Computed values

crystal, case, functional, remark, Ru–H bond distance in the adsorbate [angstrom], C–H bond distance in the adsorbate [angstrom]
Ru(CH2CHCHCH2)(PhEt) adsorbed on Ru(0001) precovered with 3.8 NH per nm², "1.59 nm² cell, PhEt: ethylbenzene", rev-vdW-DF2, a bond is so stretched that an adsorbate may be little more than its pieces, 1.91, 1.16